[r2SCAN] Zn2GeSiN4 (I-42m): directional harmonic mean hole mass ⟨1/mh*⟩⁻¹ = 1.251 m_e
[MS-B86bl] NaAg2AlBr6 (#225) (remark: doubtful): directional harmonic mean hole mass ⟨1/mh*⟩⁻¹ = 1.415 m_e
[r2SCAN] AuAlSe2 (I-42d): directional harmonic mean hole mass ⟨1/mh*⟩⁻¹ = 0.272 m_e
[PBEsol] magnesium orthogermanate (#139): directional harmonic mean hole mass ⟨1/mh*⟩⁻¹ = 1.245 m_e, 50th-percentile optical transition energy = 10.15 eV
[vdW-DF3-opt2] Cu2GaAlS4 (#82): directional harmonic mean hole mass ⟨1/mh*⟩⁻¹ = 0.560 m_e
[PBEsol+SOC] Cs2NpI6 (#225): directional harmonic mean hole mass ⟨1/mh*⟩⁻¹ = 3.096 m_e, largest local magnetic moment (spin contribution) = 2.939 μB, max. abs. orbital moment on a single atom = 3.906 μB
[r²SCAN+D3(BJ)] Ge2H6O2S (#63), -2.25% uniaxial strain along [010] (remark: doubtful): directional harmonic mean hole mass ⟨1/mh*⟩⁻¹ = 1.437 m_e
[PBEsol] InAl6P7 (#160), -1% uniaxial strain along [11-20]: directional harmonic mean hole mass ⟨1/mh*⟩⁻¹ = 0.391 m_e, E_strained − E_unstrained = 0.791 meV/atom, uniaxial stress σ (positive in tension) = -1.186 GPa
[LDA] cadmium pyroarsenate (#2): directional harmonic mean hole mass ⟨1/mh*⟩⁻¹ = 1.696 m_e
[TASK] BaBi2S6 (P-31m): directional harmonic mean hole mass ⟨1/mh*⟩⁻¹ = 2.114 m_e
[PBEsol] Na2AgTlF6 (#146), -3% biaxial strain in the (11-20) plane, other dimensions held (remark: doubtful): directional harmonic mean hole mass ⟨1/mh*⟩⁻¹ = 6.625 m_e
[WC] PbGe3O8 (#12): directional harmonic mean hole mass ⟨1/mh*⟩⁻¹ = 1.458 m_e
[WC] BeMg3SeTe3 (#38): directional harmonic mean hole mass ⟨1/mh*⟩⁻¹ = 0.389 m_e
[LDA] CdI2-type silicon disulfide (#164), at 2 GPa: directional harmonic mean hole mass ⟨1/mh*⟩⁻¹ = 0.513 m_e
[AM05] Mg3LuAl2N3O3 (#12) (remark: doubtful): directional harmonic mean hole mass ⟨1/mh*⟩⁻¹ = 0.435 m_e
[vdW-DF-C09] LaSn2TaO6 (#225): directional harmonic mean hole mass ⟨1/mh*⟩⁻¹ = 0.447 m_e
[LDA] C2HgN2Se2 (#12): directional harmonic mean hole mass ⟨1/mh*⟩⁻¹ = 0.668 m_e
[r²SCAN+D3(BJ)] sodium hydrosulfide (#39), on the lattice of AgHS: directional harmonic mean hole mass ⟨1/mh*⟩⁻¹ = 1.187 m_e
[r²SCAN+D3(BJ)] C2N2O (Cmce) (remark: doubtful): directional harmonic mean hole mass ⟨1/mh*⟩⁻¹ = 2.116 m_e
[LDA] potassium cyanide (#160): directional harmonic mean hole mass ⟨1/mh*⟩⁻¹ = 2.964 m_e
[PBEsol] In2Ga2GeO8 (C2/m) (remark: doubtful): directional harmonic mean hole mass ⟨1/mh*⟩⁻¹ = 4.435 m_e
[PBEsol] lithium orthoantimonate (#12) (remark: doubtful): directional harmonic mean hole mass ⟨1/mh*⟩⁻¹ = 2.350 m_e
[rev-vdW-DF2] AlPSiS (#156): directional harmonic mean hole mass ⟨1/mh*⟩⁻¹ = 0.470 m_e, isotropic shear modulus μ (Hill approximation) = 23.04 GPa, polycrystalline Young's modulus (Hill) = 57.27 GPa, elastic stiffness coefficient c11 = 137.8 GPa, elastic stiffness coefficient c12 = 30.01 GPa
[rev-vdW-DF2] BaAu2F12 (#115) (remark: doubtful): directional harmonic mean hole mass ⟨1/mh*⟩⁻¹ = 3.723 m_e